Simulation summary

With DFT (r2SCAN), we obtain for cubic ZrN (Fm-3m) (under uniaxial compression along [110], all other stress components relaxed) a lowest phonon frequency (over a small supercell's wavevectors without the translations, negative if imaginary, at 14% compressive strain) of 4.04 THz and a lowest phonon frequency (over a small supercell's wavevectors without the translations, negative if imaginary, at 20% compressive strain) of 4.14 THz.
Calculations on CH3CH(CH3)OH(ads) → CH3CH(CH3)O(ads) + H(ads) on Mo(110) at a CH2CHCH2 precoverage of 2.7 nm⁻² (A = 1.12 nm²) with harmonic transition-state theory on r2SCAN+rVV10//rev-vdW-DF2 (remark: the same calculation in rev-vdW-DF2 missed its lab check on clean surfaces' barriers; the barrier may be too high, as the path starts above the reactants' lowest state; may be too fast, as any rise to the separated fragments isn't counted) yield a log10 of the forward rate constant in s⁻¹ (200 °C) of 9.0, a log10 of the forward rate constant in s⁻¹ (300 °C) of 9.7 and a log10 of the forward rate constant in s⁻¹ (400 °C) of 10.2.
With HSE06-D3(BJ)//r2SCAN+rVV10, we obtain for the reaction Si-H* + B(OEt)3 → Si-B(OEt)2* + EtOH (ligand exchange on a hydrogen-ended surface) on Si(100)-(2×1):H (one H per dimer atom) (simulation cell of area 1.18 nm²) (remark: not checked against measurements) an adsorption energy before reaction (negative if bound) of -0.62 eV, a reaction energy (from the separated reactants to the separated products) of 0.94 eV, a reaction energy (from the separated reactants to the separated products, at the best site found) of 0.82 eV, a reaction energy (from the separated reactants to the adsorbed products, before desorption) of 0.61 eV and a desorption energy of the gaseous product of 0.33 eV.
With r2SCAN-D4/SMD//B3LYP-D4, we obtain for Mo–N bond scission in MoO2(OH)-NHMoO2OH (oxidized Mo nitride surface cluster) by aqueous H2O2 with retention of the O–O bond (extra explicit waters: 3, etchant: 1 M, path: new group binds to the metal first) (remark: this method missed its lab check; the change with temperature is unreliable; the metal has fewer neighbors than in many solids, so may react far more easily than its film; the metal may hold too few waters; ωB97M-V's barriers on metals are below measured ones; forms with a further bridge, which can be much lower, were left out) a log10 of the Eyring rate per bond in s⁻¹ (80 °C, 1 mol/L of etchant) of 11.9.
With TASK, we obtain for substitutional nitrogen (N_O) near the interface in an amorphous Al2O3-on-InGa3Zn2O8 stack, both layers amorphous (distance to interface 1 = 0.7 Å, in a-Al2O3, Al coordination number 3) (remark: one site in one model; the same calculation in HSE06 missed its lab check) a transition level above valence band of amorphous InGa3Zn2O8 (0/-1) of 1.23 eV.
With DFT (r2SCAN), we obtain for vacancy-assisted Sn migration in orthorhombic TiSi (Pnma) (Si-site substitution plus Si vacancy, b < c < a cell convention) a Bader charge of Sn (at the transition state) of -0.91 e, a magnetic moment of Sn (at the transition state) of 0 μB, a relaxation volume (at the transition state) of 15.6 Å³, a shortest Sn-Si distance (at the transition state) of 2.54 Å and a shortest Sn-Ti distance (at the transition state) of 2.62 Å.
With rev-vdW-DF2, we obtain for SiH3CH3* dissociation into SiH2CH3* and H* on the Si-terminated (112) surface of tetragonal MoSi2 with 8.1 preadsorbed Cl atoms per nm² (A = 1.24 nm²) (remark: the layer has a lower arrangement that the search missed; the surface itself rearranges; the layer rearranges into a higher form than its reference, and a lower one may exist; may include a further rebuilding of the surface) a Si-H distance in the transition state (breaking bond) of 2.06 Å, a magnitude of the transition state's imaginary frequency (rigid slab) of 477 cm-1, a net Bader charge on the adsorbate in the transition state of -0.21 e and a zero-point correction to the forward barrier of -0.06 eV.
With DFT (PBEsol), we obtain for S at the coincidence interface of Ru(0001) with N-terminated TiN(111) (one solute atom per 1.01 nm², matched at 16:13 surface cells, rotated by 13.9°, TiN strained by 0.3% and 0.3%) (remark: the same calculation in r2SCAN missed its lab check; an idealized interface, with no sites tried inside the TiN) a Rice-Wang change in the work of separation per solute atom (negative if embrittling) (solute on the TiN fracture surface) of -0.38 eV.